Calculated properties

We ran r2SCAN molecular dynamics on the recoil ejection of HfF from the surface of a-HfO₂, initially bare, with O swapped for 2 F at 0.8 nm⁻² (kick along the outward normal to the group HfF as a whole with ligands that it shared with its neighbours, which has 5 Hf-O and 1 F-Hf bonds to the surface and whose Hf lies 1.08 Å below the highest atom, 1.19 nm² cell at 0 K, one trajectory after a recoil of 20.49 eV) (remark: a learned potential made the glass) and found that its angle between the HfFO₂ velocity and the surface normal at the moment of escape is 36 degrees, its in-plane centre-of-mass kinetic energy of the HfFO₂ group as it comes free is 0.87 eV, its kinetic energy of HfFO₂ in its center-of-mass frame as it clears the surface is 0.71 eV, its slab kinetic energy as HfFO₂ clears the surface is 2.06 eV and its largest slab-atom displacement at the moment the ejected HfFO₂ comes clear is 0.76 Å.